Computed values

MnZnF₄ (space group Cmmm) by PBE+U => maximum spin magnetic moment on a single atom 4.727 μB
MnBi₂P₂I₂ (space group R3̄m), 2D form, 1L by rev-vdW-DF2 => maximum spin magnetic moment on a single atom 4.070 μB
CrNbO₄ (space group I4̄m2), (1 0 0) face, 3.9-Å-thick slab by HSE06 hybrid DFT => maximum spin magnetic moment on a single atom 2.846 μB
GaAlN2 (space group P3m1), C substituting for N (site 3 of 6), 1 in 24 by r2SCAN meta-GGA => maximum spin magnetic moment on a single atom 0.383 μB
CsCNS (space group Pnma), Sb substituting for S, 25% Sb by r2SCAN meta-GGA (remark: doubtful) => maximum spin magnetic moment on a single atom 0.104 μB
MnSiN₂ (space group Pna2₁) by r2SCAN+rVV10 => maximum spin magnetic moment on a single atom 3.860 μB
olivine-type LiFeAsO₄ by r2SCAN meta-GGA (remark: not the ground state) => maximum spin magnetic moment on a single atom 3.411 μB
GeSi₂N₄ (space group Cc), Si-site Sb (site 2 of 2), 1 out of 8 by DFT (PBE) => maximum spin magnetic moment on a single atom 0.300 μB
NaLiCuW2O8 (space group P1) by LDA+U => maximum spin magnetic moment on a single atom 0.705 μB
NiO (space group R3̄m) by PW91 => maximum spin magnetic moment on a single atom 1.328 μB; vs experiment: ordered moment = 2 μB (rhombohedral, for Ni, neutron diffraction)
huntite-type YFe₃B₄O₁₂ (space group R32), O-site N (site 3 of 3), 4.17% N substitution by DFT (PBE) (remark: not the ground state) => maximum spin magnetic moment on a single atom 4.058 μB
AlN, N-site C, doped with 12.5% carbon and biaxially strained by -0.5% in the (0001) plane by DFT (PBEsol) => maximum spin magnetic moment on a single atom 0.312 μB
WMo₂S₆ (space group Cm), Mo-site Fe (site 2 of 2), 1 out of 6 by PBE+D3(BJ) => maximum spin magnetic moment on a single atom 1.077 μB
K2NaGaAs2 (space group C2/c), Pb substituting for Ga, 1 in 4 by HSEsol => maximum spin magnetic moment on a single atom 0.079 μB
SnC (space group P6₃mc), neutral missing Sn atom (site 2 of 2), simulation box of 32 atoms by LAK => maximum spin magnetic moment on a single atom 0.419 μB
GeCrTe3, sheet by HSE03 => maximum spin magnetic moment on a single atom 3.362 μB
normal spinel NiAl₂O₄ by DFT (PBEsol) => maximum spin magnetic moment on a single atom 1.487 μB
rhombohedral CrBr₃, 2D form, 1L by r2SCAN+rVV10 => maximum spin magnetic moment on a single atom 3.041 μB
TiSi2O6 (space group C222), Sb substituting for Si, 25% Sb by DFT (PBE) => maximum spin magnetic moment on a single atom 0.406 μB
CrCS (space group Pmn2₁), (1 0 0) face, 5.8-Å-thick slab by HSEsol (remark: doubtful: the cells may differ in a second way, such as a distortion that only some of them made, so their differences needn't come from the stated change) => maximum spin magnetic moment on a single atom 2.155 μB
Ga₆P₅As (space group Cm), neutral missing Ga atom (site 3 of 6), simulation box of 36 atoms by HSE03 => maximum spin magnetic moment on a single atom 0.167 μB
WMoS₄, Mo-site In in a sheet, 25% In-doped, at an in-plane biaxial strain of +1% by DFT (PBE) => maximum spin magnetic moment on a single atom 0.195 μB
TiBrCl (space group P4/nmm) by rSCAN => maximum spin magnetic moment on a single atom 1.450 μB
CrF2 (space group P21/c), under -1.2% of biaxial strain in the (100) plane by DFT (PBEsol) => maximum spin magnetic moment on a single atom 3.016 μB; vs experiment: unstrained CrF2 (distorted rutile, P21/c): ordered moment = 4 μB (for Cr)